Simulation summary

DFT (r2SCAN) gives Al₈AsN₇ (space group F-43m) a volume per atom of 12 Å3/atom.
DFT (PBEsol) gives PtGe (platinum monogermanide) (space group P2₁3) (remark: without LO-TO splitting) a highest Γ-point phonon frequency of 193 cm-1.